formula; method; remark; activation energy for Al vacancy migration along [001] [eV]; activation energy for Al vacancy migration along [1-50] [eV]; aluminum self-interstitial migration barrier, [001] direction [eV]; aluminum self-interstitial migration barrier, [1-50] direction [eV]
Al self-diffusion along the Σ13 (510)[001] symmetric tilt grain boundary in fcc Al; PBEsol; the same calculation in r2SCAN missed its lab check; 0.24; 0.83; 0.00; 0.82